Calculated properties

gallium mononitride (GaN) (P63mc), wurtzite phase, under uniaxial tensile stress in the [2-1-10] direction | r2SCAN | E_strain at tensile strain ε = 1%: 1.0 meV per atom | E_strain at tensile strain ε = 2.5%: 6.4 meV per atom | E_strain at tensile strain ε = 5%: 24.6 meV per atom | E_strain at tensile strain ε = 7.5%: 53.1 meV per atom | E_strain at tensile strain ε = 10%: 90.6 meV per atom | E_strain at tensile strain ε = 12.5%: 135.2 meV per atom
La2O3 (P-3m1), A-type structure, in tension along [10-10], other stresses relaxed | r2SCAN | E_strain at tensile strain ε = 15%: 71.2 meV per atom | E_strain at tensile strain ε = 17.5%: 93.4 meV per atom | E_strain at tensile strain ε = 20%: 117.9 meV per atom | E_strain at tensile strain ε = 22.5%: 144.1 meV per atom | E_strain at tensile strain ε = 24%: 160.2 meV per atom | E_strain at tensile strain ε = 25%: 171.0 meV per atom
germanium (Ge) (Fd-3m), tensile loading in the [210] direction, uniaxial stress state | r2SCAN | E_strain at tensile strain ε = 1%: 0.9 meV per atom | E_strain at tensile strain ε = 2.5%: 5.3 meV per atom | E_strain at tensile strain ε = 5%: 20.6 meV per atom | E_strain at tensile strain ε = 7.5%: 44.4 meV per atom | E_strain at tensile strain ε = 10%: 75.7 meV per atom | E_strain at tensile strain ε = 12.5%: 112.4 meV per atom
Si (Fd-3m), ordered alloy with Pb on 1 of 16 Si sites, neutral Si15Pb cell of symmetry F-43m, in shear on (111) along [11-2], other stresses relaxed | r2SCAN | deformation energy (1.4% strain in shear): 0.7 meV per atom | deformation energy (3.5% strain in shear): 4.3 meV per atom | deformation energy (7% strain in shear): 16.4 meV per atom | deformation energy (10.5% strain in shear): 35.2 meV per atom | deformation energy (14% strain in shear): 59.3 meV per atom | deformation energy (17.5% strain in shear): 87.3 meV per atom
columbium (Nb) (Im-3m), under (112)[-1-11] shear, all other stress components relaxed | r2SCAN (remark: the structure may change to another form before the highest stress) | deformation energy (2.4% strain in shear): 0.5 meV per atom | deformation energy (3% strain in shear): 0.6 meV per atom | deformation energy (3.5% strain in shear): 0.7 meV per atom | deformation energy (5.2% strain in shear): 2.0 meV per atom | deformation energy (7% strain in shear): 4.5 meV per atom | deformation energy (10.5% strain in shear): 14.6 meV per atom
aluminium nitride (AlN) (P63mc), ordered alloy formed by replacing 1 out of every 8 Al atoms with Y, wurtzite-type, uncharged Al7YN8 cell in space group P3m1, under pure shear stress along [-12-10] on (10-10), remaining stresses relaxed | r2SCAN | deformation energy (21% strain in shear): 116.1 meV per atom | deformation energy (24.5% strain in shear): 149.1 meV per atom | deformation energy (28% strain in shear): 182.5 meV per atom
cobalt disilicide (CoSi2) (Fm-3m), CaF2-type, [110] compression, all other stresses relaxed to zero | r2SCAN (remark: past the first instability in r2SCAN) | stored elastic energy at 14% strain in compression: 103.5 meV per atom | stored elastic energy at 16% strain in compression: 133.0 meV per atom | stored elastic energy at 18% strain in compression: 167.9 meV per atom | stored elastic energy at 20% strain in compression: 209.4 meV per atom | stored elastic energy at 21% strain in compression: 231.6 meV per atom | stored elastic energy at 22% strain in compression: 253.1 meV per atom
Ga2O3 (C2/m), β-gallia-type structure, axes b < c < a, β = 104°, in tension along [100], other stresses relaxed | r2SCAN | E_strain at tensile strain ε = 1%: 0.5 meV per atom | E_strain at tensile strain ε = 2.5%: 3.1 meV per atom | E_strain at tensile strain ε = 5%: 12.1 meV per atom | E_strain at tensile strain ε = 7.5%: 26.3 meV per atom | E_strain at tensile strain ε = 8.8%: 34.9 meV per atom | E_strain at tensile strain ε = 10%: 44.2 meV per atom
tantalum(III) nitride (TaN) (P-6m2), WC-type structure, in hydrostatic tension | r2SCAN | stored elastic energy at 0.8% mean normal strain: 6.7 meV per atom | stored elastic energy at 2% mean normal strain: 40.7 meV per atom | stored elastic energy at 4% mean normal strain: 152.9 meV per atom | stored elastic energy at 6% mean normal strain: 323.1 meV per atom | stored elastic energy at 8% mean normal strain: 539.8 meV per atom | stored elastic energy at 10% mean normal strain: 793.1 meV per atom
trisilicon tetranitride (Si3N4) (P63/m), β-Si3N4 prototype, compression ∥ [2-1-10], all other σij = 0 | r2SCAN (remark: the structure may change to another form before the highest stress; past the peak, where the crystal may have given way) | stored elastic energy at 26% strain in compression: 559.9 meV per atom
moly disilicide (MoSi2) (I4/mmm), C11b-type structure, isotropic in-plane tensile strain in (100), perpendicular lattice spacing optimized | r2SCAN | strain energy at 0.8% biaxial strain: 2.7 meV per atom | strain energy at 2% biaxial strain: 16.5 meV per atom | strain energy at 4% biaxial strain: 62.7 meV per atom | strain energy at 6% biaxial strain: 133.4 meV per atom | strain energy at 8% biaxial strain: 223.3 meV per atom
WC (P-6m2), WC-type structure, in tension along [10-10], other stresses relaxed | r2SCAN | E_strain at tensile strain ε = 1%: 2.1 meV per atom | E_strain at tensile strain ε = 2.5%: 12.7 meV per atom | E_strain at tensile strain ε = 5%: 49.0 meV per atom | E_strain at tensile strain ε = 7.5%: 105.7 meV per atom | E_strain at tensile strain ε = 10%: 180.5 meV per atom | E_strain at tensile strain ε = 12.5%: 270.2 meV per atom
gallium monoarsenide (GaAs) (F-43m), ordered alloy formed by replacing 1 out of every 8 Ga atoms with C, Ga7CAs8 (F-43m), uncharged cell, stretched in the [111] direction with all other strains free to relax | r2SCAN (remark: run without spin, though a magnetic state lies lower at the highest stress) | E_strain at tensile strain ε = 10.6%: 67.8 meV per atom | E_strain at tensile strain ε = 11.2%: 74.2 meV per atom
magnesium monoxide (MgO) (Fm-3m), tensile loading in the [111] direction, uniaxial stress state | r2SCAN (remark: past the first instability in r2SCAN) | E_strain at tensile strain ε = 17.5%: 289.7 meV per atom | E_strain at tensile strain ε = 20%: 370.8 meV per atom | E_strain at tensile strain ε = 22.5%: 459.3 meV per atom | E_strain at tensile strain ε = 25%: 554.4 meV per atom | E_strain at tensile strain ε = 27.5%: 655.4 meV per atom | E_strain at tensile strain ε = 30%: 761.4 meV per atom
Al (Fm-3m), in tension along [100], other stresses relaxed | r2SCAN (remark: past the first instability in r2SCAN) | E_strain at tensile strain ε = 20%: 146.2 meV per atom | E_strain at tensile strain ε = 22.5%: 177.5 meV per atom | E_strain at tensile strain ε = 25%: 210.5 meV per atom | E_strain at tensile strain ε = 27.5%: 244.7 meV per atom | E_strain at tensile strain ε = 30%: 279.4 meV per atom | E_strain at tensile strain ε = 32.5%: 314.2 meV per atom
BAs (F-43m), in tension along [100], other stresses relaxed | r2SCAN | E_strain at tensile strain ε = 15%: 237.0 meV per atom | E_strain at tensile strain ε = 17.5%: 316.6 meV per atom | E_strain at tensile strain ε = 20%: 405.0 meV per atom | E_strain at tensile strain ε = 22.5%: 501.2 meV per atom | E_strain at tensile strain ε = 25%: 603.3 meV per atom | E_strain at tensile strain ε = 27.5%: 709.6 meV per atom
SiO2 (P3121), α-quartz structure, in biaxial tension in (10-10), equal strains in the plane, free along its normal | r2SCAN | strain energy at 0.8% biaxial strain: 0.5 meV per atom | strain energy at 2% biaxial strain: 3.2 meV per atom | strain energy at 4% biaxial strain: 13.1 meV per atom | strain energy at 4.5% biaxial strain: 16.7 meV per atom | strain energy at 5% biaxial strain: 20.9 meV per atom | strain energy at 6% biaxial strain: 31.1 meV per atom
titanium disilicide (TiSi2) (Fddd), structure type C54, axis convention c > a > b, tensile axis [010], other σij = 0 | r2SCAN | E_strain at tensile strain ε = 1%: 1.4 meV per atom | E_strain at tensile strain ε = 2.5%: 8.4 meV per atom | E_strain at tensile strain ε = 5%: 31.3 meV per atom | E_strain at tensile strain ε = 7.5%: 66.0 meV per atom | E_strain at tensile strain ε = 10%: 110.1 meV per atom | E_strain at tensile strain ε = 12.5%: 161.4 meV per atom
lithium metaniobate (LiNbO3) (R3c), LiNbO3 structure, under uniaxial tensile stress along [10-11] | r2SCAN (remark: past the first instability in r2SCAN) | E_strain at tensile strain ε = 9.4%: 39.7 meV per atom
titanium(III) nitride (TiN) (Fm-3m), under (110)[1-10] shear, all other stress components relaxed | r2SCAN | deformation energy (1.4% strain in shear): 1.4 meV per atom | deformation energy (3.5% strain in shear): 8.9 meV per atom | deformation energy (7% strain in shear): 34.4 meV per atom | deformation energy (10.5% strain in shear): 75.0 meV per atom
indium monophosphide (InP) (F-43m), stretched equally in all directions within (110), thickness unconstrained | r2SCAN | strain energy at 12% biaxial strain: 260.0 meV per atom | strain energy at 14% biaxial strain: 337.9 meV per atom | strain energy at 16% biaxial strain: 420.2 meV per atom | strain energy at 18% biaxial strain: 504.8 meV per atom | strain energy at 20% biaxial strain: 589.8 meV per atom